First-principles data

crystal	case	functional	remark	result
amorphous SiO2 with 4.1 F atoms/nm²	C atom (bonded to H, C and N; one of 2 alike) of intact adsorbed imidazole, surface coverage 0.69 nm⁻²	HSE06 ΔSCF on r2SCAN+rVV10 geometries	its lab check passed, but had no case like this; one small patch, and a learned potential made the glass; the surface is metastable, as it has a lower form	core-level C 1s binding energy (from the vacuum level of the adsorbate-free surface, calibrated to one measured line) 292.24 eV
bare alpha-Al2O3 (0001)	C atom (in C4H10AlO; bonded to 3 H and C; one of 2 alike) of reacted AlMe2(OiPr) (split into C4H10AlO (on Al and O) and CH3 (on Al)), surface coverage 0.73 nm⁻²	HSE06 ΔSCF on r2SCAN+rVV10 geometries	its lab check passed, but had no case like this; other products may be lower	core-level C 1s binding energy (from the vacuum level of the adsorbate-free surface, calibrated to one measured line) 290.10 eV
O(2×2)/Ru(0001) surface with hcp-site O at 1/4 ML coverage	C atom (bonded to 2 O and C) of intact adsorbed tBuCOOH, surface coverage 0.99 nm⁻²	RPBE ΔSCF on r2SCAN+rVV10 geometries	its lab check passed, but had no case like this	core-level C 1s binding energy (from the Fermi level, calibrated to one measured line) 287.24 eV
hydroxyl-covered monoclinic HfO2(-111) with OH densities of 2.3 nm⁻² (terminal) and 2.3 nm⁻² (bridging)	C atom (bonded to 3 H and Si; one of 3 alike) of intact adsorbed SiHMe3, surface coverage 0.76 nm⁻²	HSE06 ΔSCF on r2SCAN+rVV10 geometries	its lab check passed, but had no case like this	core-level C 1s binding energy (from the vacuum level of the adsorbate-free surface, calibrated to one measured line) 289.62 eV
clean Mo(110) surface	C atom (bonded to 3 H and C) of intact adsorbed SiMe3(OEt), surface coverage 0.89 nm⁻²	RPBE ΔSCF on r2SCAN+rVV10 geometries	its lab check passed, but had no case like this	core-level C 1s binding energy (from the Fermi level, calibrated to one measured line) 285.20 eV